Simulation summary

OH-terminated amorphous SiO2 (4.1 OH nm⁻²), reaction O-H* + Si(nBu)(OH)3 → O-Si(nBu)(OH)2* + H2O (Si(nBu)(OH)3 = butyltrihydroxysilane), slab cell with a surface area of 1.45 nm²; r2SCAN+rVV10 (remark: one patch of a glass that a learned potential made; the slab has a lower form); dTS(H–O) of the bond formed in the reaction: 1.10 Å; dTS(Si–O) of the bond formed in the reaction: 2.14 Å; O–H separation at the saddle point for the bond that breaks: 1.33 Å; Si–O separation at the saddle point for the bond that breaks: 1.76 Å; lower bound on the imaginary frequency of the transition state: 522 1/cm